DFT results

- Hg3SSe2 (space group P3m1): PBEsol (remark: without LO-TO splitting) top optical phonon 264 cm-1
- Fe<sub>5</sub>Ir intermetallic (space group No. 12): MACE-MPA-0 (machine-learned potential) (remark: without LO-TO splitting) top optical phonon 266 cm-1
- silver lead aluminum telluride AgPbAlTe<sub>3</sub> (space group No. 8): PBEsol (remark: without LO-TO splitting) top optical phonon 316 cm-1
- MgYScAl intermetallic (space group No. 216): PBEsol (remark: without LO-TO splitting) top optical phonon 259 cm-1